Computed values

Q: What does harmonic transition-state theory on RPBE//rev-vdW-DF2 give for the surface reaction WOCl₄_ad → WOCl₃_ad + Cl_ad on Si-terminated WSi₂(112) (tetragonal phase) in the presence of 12.1 coadsorbed O per nm² (simulation cell of 1.24 nm² in the surface plane) (remark: the surface itself rearranges; it may split as it lands; the barrier may be far too high, as the path may not begin at the reactant's lowest pose; the layer rearranges into a higher form than its reference, and a lower one may exist; may include a further rebuilding of the surface; a lower path, on which other bonds change too, may exist)?
A: The log10 of the forward rate constant in s⁻¹ at 200 °C is -13.7, the log10 of the forward rate constant in s⁻¹ at 300 °C is -9.3 and the log10 of the forward rate constant in s⁻¹ at 400 °C is -6.2.

Q: What does HSE06 on r²SCAN geometries give for an O atom (bonded to 4 In; to 3 In without the defect; 3.09 Å from the defect) at interstitial H (charge -1; as H on metal; nearest metals Zn at 1.7 Å, In at 1.9 Å, Zn at 2.9 Å, Zn at 3.3 Å and Zn at 3.4 Å) in a-InZnO (In:Zn = 1:1) (remark: such values missed their lab check; a learned potential made the glass; usually not the lowest form at this charge; includes a lasting rearrangement of the glass)?
A: The C_Q(¹⁷O) is 2.70 MHz.

Q: What does RPBE//r²SCAN+rVV10 give for the reaction Ni* + 2 HCl(g) + 2 PMe3(g) → Ni vacancy holding 2 H + NiCl2(PMe3)2(g) at a top Ni atom (originally bonded to 5 O) on NiO(100) at zero adsorbate coverage (lateral cell area of 1.38 nm²) (remark: not checked against measurements; another spin state is close in energy)?
A: The overall reaction energy, normalised to the number of atoms removed is -2.50 eV.

Q: What does r²SCAN+rVV10 give for the band of the symmetric Si-H stretch of SiH2 bonded to two O (one mode per cell) at the reacting site after the step O-SiH3* + H2O → O-SiH2(OH)* + H2 (earlier: SiH3(NiPr2) binds at O-H and loses NiPr2 as HNiPr2) on amorphous InGaZnO₄ surface model (OH coverage = 6.9 nm⁻²) (lateral cell size 1.2 nm²) (remark: such values missed their lab check in r2SCAN+rVV10; one small patch, and a learned potential made the glass; the product may have lower forms)?
A: The harmonic frequency is 2157 cm⁻¹, the band position with Morse anharmonic correction is 2078 cm⁻¹ and the harmonic freq. (deuterated, H → D) is 1547 cm⁻¹.

Task: estimate the r2SCAN result for H at an interstitial site in amorphous Sn-Zn oxide (Sn:Zn = 1:2 at. ratio) (q = -1, O–H group with O–Zn = 2.06, 2.09 Å, O–Sn = 2.41 Å, H···O = 2.05 Å to the next O) (remark: a learned potential made the glass; this method's wavenumbers just missed their lab check).
Answer: ν_O-H (harmonic) 3548 cm⁻¹, interatomic distance of the O–H bond 0.976 angstrom and Bader charge of the hydrogen atom 0.60 e

Q: What does r2SCAN give for a-SiO₂ with one OH per six Si and one extra Y atom (net charge +2, mean of per-cell minimum-energy sites) (remark: the glass is a bond-switching model)?
A: The Q_B(Y) is 1.96 e and the total magnetization is 1 μ_B.

Task: estimate the HSE06 on r²SCAN geometries result for BP (F-43m) with 3.12% of the P atoms replaced by C (1.3×10²¹ cm⁻³) (periodic charge-neutral doping, pristine r2SCAN lattice constants, SOC not included) (remark: not checked against measurements).
Answer: host-core-aligned shift of the valence band maximum (VBM) with doping 0.153 eV, band-unfolding weight of the VBM state 98 %, C contribution to the valence band maximum 2.2 %, CBM energy of the doped crystal relative to the pristine CBM, after alignment at the host cores 0.107 eV, unfolded spectral weight of the conduction band minimum 99 % and fraction of the conduction band edge state on carbon 0.3 %

Task: estimate the PBEsol on r²SCAN geometries result for Co migration by the vacancy mechanism in NbSi2 in P6222 (on Nb's site, paired with a vacancy of Nb) (remark: the same calculation in r2SCAN missed its lab check; an upper bound).
Answer: activation energy for diffusion with a frozen-in vacancy concentration 4.46 eV

Task: estimate the optB88-vdW//rev-vdW-DF2 result for the reaction cyclo[C(CH)CCHCHCH]* → cyclo[CCCHCHCH]* + CH* on Si-terminated ZrSi2(021) (axes c < a < b) (remark: not checked against measurements).
Answer: reaction energy for separately adsorbed reactants and products 0.13 eV

Task: estimate the ωB97M-V on a saddle from the learned potential OrbMol-v2 result for the gas-phase oxidative addition Ru(cod)(CO)2 + HCl → RuH(cod)Cl(CO)2 (cod: 1,5-cyclooctadiene) (remark: not checked against measurements; DFT didn't confirm this saddle).
Answer: transition-state energy without ZPE or thermal corrections vs. the free reactants (singlet route, step 2 of 2) -30.1 kJ mol⁻¹

Q: What does BEEF-vdW on rev-vdW-DF2 geometries give for an ordered monolayer of the phosphonic acid C11H25O3P (R-PO(OH)2 → RPO3H* + ½ H2, R = undecyl) on clean silver (111) surface (molecules packed at 3.97 per nm², 2 to a cell) (remark: this kind of calculation missed its lab check; such changes were mostly too negative)?
A: The ΔΦ is -0.30 eV.

Q: What does r²SCAN+rVV10 give for perovskite-phase BaTiO₃ with Pb occupying 4 of the Ba sites in 8 formula units (single SQS, zero stress, space group P42mc, pseudocubic axes a ≤ b ≤ c) (remark: not checked against measurements; the cell is polar, so this may be a frozen ferroelectric's response; includes local shifts around the defects)?
A: The ionic polarisation using formal charges is 39.9 μC cm⁻².

Task: estimate the harmonic transition-state theory on optB88-vdW//rev-vdW-DF2 result for the reaction CH2CH(CH2)NH2* → CH2CH(CH2)NH* + H* on Al-terminated NiAl(100) (remark: the same calculation in rev-vdW-DF2 missed its lab check on barriers).
Answer: log10 of the forward rate constant in s⁻¹ at 200 °C 2.4, log10 of the forward rate constant in s⁻¹ at 300 °C 4.3, log10 of the forward rate constant in s⁻¹ at 400 °C 5.6 and log₁₀(k_−1/s⁻¹), reverse step, per site with θ = 1 for each reacting adsorbate, T = 300 °C -5.3

Q: What does a mean-field microkinetic model on optB88-vdW//rev-vdW-DF2 (worse than guessing on published processes) give for thermal, non-plasma ALD of copper films on Cu(111) from Cu(dmap)2 and HCOOH in sequence (doses: 10 Pa for 2 s then 100 Pa for 10 s, with 5 s purges, dmap: 1-dimethylamino-2-propoxide) (remark: this model missed its lab check; deposition by the precursor itself is probably false at low temperatures; the precursor already loosens a ligand as it lands; the model has no sink for the precursor's carbon, so any that stays limits growth; unlimited, CVD-like growth from an endless supply of gas)?
A: The net GPC (Cu, 100 °C) is 88 atoms/nm², the net GPC (Cu, 200 °C) is 8300 atoms/nm², the net GPC (Cu, 300 °C) is 120000 atoms/nm² and the net GPC (Cu, 400 °C) is 120000 atoms/nm².

Task: estimate the r²SCAN-D4//ωB97X-D3(BJ) result for the product complex of the gas-phase protolysis Sc(Me-amd)3 + HI → Sc(Me-amd)2I + HMe-amd (singlet; HMe-amd: N,N'-dimethylacetamidine, Me-amd: N,N'-dimethylacetamidinate) (remark: not checked against measurements).
Answer: enthalpy at 298 K with respect to the infinitely separated reactants -149.9 kJ mol⁻¹

Task: estimate the rev-vdW-DF2 result for a bilayer of GaSe-type Ga2SSe (Se-Ga-Ga-S from the bottom) on PtSe2 in AbC CbbC stacking (stacking listed bottom to top, anions in uppercase, layers strained to a common in-plane lattice constant) (remark: not checked against measurements).
Answer: potential step ΔV (upper minus lower vacuum) -174.0 mV

Task: estimate the r²SCAN ΔSCF on r²SCAN+rVV10 geometries result for a C atom (bonded to 3 H and Pt; C-Pt 1.99 Å) of intact adsorbed Pt(MeCp)Me3 on pristine β-Si₃N₄(0001) (adsorbed at an areal density of 0.67/nm²) (remark: its lab check passed, but had no case like this; the surface is metastable, as it has a lower form; partly dissociated, with a bond stretched by over 18%; at best metastable, as a reacted form is lower).
Answer: BE(C 1s) relative to E_vac of the surface prior to adsorption (single-line experimental calibration) 290.92 eV

Q: What does r²SCAN with semicore states give for a Zn atom (bonded to 4 O at 1.98 to 2.02 Å) in a-InZnO (In:Zn = 2:1) (melt-quench model no. 6, without defects) (remark: such values missed their lab check; a learned potential made the glass)?
A: The ⁶⁷Zn NQCC (C_Q) is 21.8 MHz.

Q: What does CCSD(T)//ωB97X-D3(BJ) give for the gas-phase dissociative ionization e⁻ + SbCl3(NMe3) → SbCl3 + NMe3⁺ + 2 e⁻ (remark: not checked against measurements)?
A: The thermodynamic energy threshold E_thr at 0 K is 8.46 eV.

Q: What does binary-encounter-Bethe (BEB) theory on G0W0 levels//ωB97X-D3(BJ) give for gaseous AlCl2(NEtMe) (name: dichloro(ethylmethylamido)aluminium) (remark: not checked against measurements)?
A: The total electron impact ionisation cross-section at 10 eV is 0.127 Å², the total electron impact ionisation cross-section at 12 eV is 0.437 Å², the total electron impact ionisation cross-section at 15 eV is 2.58 Å², the total electron impact ionisation cross-section at 20 eV is 7.45 Å², the total electron impact ionisation cross-section at 30 eV is 14.2 Å² and the total electron impact ionisation cross-section at 50 eV is 19.5 Å².

Q: What does LAK on r²SCAN geometries give for an O atom (neighbours Ga at 1.87 Å (which has 5 O), Ga at 2.10 Å (5 O), In at 2.14 Å (6 O), In at 2.26 Å (5 O); 2.49 Å from the defect) at an O vacancy with one H 2.3 Å away (charge -1; as H on metal; the missing O was bonded to 1 In and 3 Ga; the metals nearest to the vacant site are Ga at 1.6 Å, Ga at 1.7 Å, Ga at 2.3 Å, In at 2.7 Å and Ga at 3.3 Å) in a-InGaO (In:Ga = 1:2) (remark: such values missed their lab check; a learned potential made the glass; metals trap two of the electrons, and in HSE06 such forms are almost never as stable as charge +1)?
A: The C_Q(¹⁷O) is -2.46 MHz and the asymmetry parameter η of the electric field gradient tensor is 0.14.

Task: estimate the HSE06 result for the Ga–Cl complex (Ga_Al–Cl_O) in sapphire (aluminium oxide) (charge +2, spin 1/2, about C1 symmetry, nucleus: O with 4 Al at 1.90 to 2.10 Å, 2.34 Å from the atom with the most spin).
Answer: PAW-sphere p spin population of the atom 0.275 electrons

Task: estimate the harmonic transition-state theory on optB88-vdW//rev-vdW-DF2 result for the decomposition of surface-bound RuCl₄ to surface-bound RuCl₃ and Cl on Ru(0001) with 7.9 coadsorbed CO per nm² (simulation cell of 1.02 nm² in the surface plane) (remark: the same calculation in rev-vdW-DF2 missed its lab check on clean surfaces' barriers; may be too fast, as any rise to the separated fragments isn't counted).
Answer: log10 of the forward rate constant in s⁻¹ at 200 °C 10.4, log10 of the forward rate constant in s⁻¹ at 300 °C 10.9, log10 of the forward rate constant in s⁻¹ at 400 °C 11.2 and log10 of the probability of reaction per impinging gas molecule at 300 °C, provided the layer does not block it 0.0

Q: What does r2SCAN give for a free-standing 0.44 nm diameter [111] nanowire of RuAl in Pm-3m (6 atoms per repeat, as Al3Ru3) (remark: magnetic here, unlike the bulk, perhaps spuriously; another spin state competes; another spin state is nearly tied, and may conduct very differently)?
A: The maximum magnetic moment per atomic site is 1.05 μ_B and the net magnetic moment per 6-atom cell (sum of atomic moments) is 3.03 μ_B.